DFT results

Compound  Symmetry  Theory  ⟨V$_{Bader}$⟩(Mg) [Å^3]  ⟨V$_{Bader}$⟩(Co) [Å^3]  ⟨V$_{Bader}$⟩(Cl) [Å^3]
Cl6 Co1 Mg2  P$\bar{3}$1m  r²SCAN+U+rVV10  5.4  10.5  28.9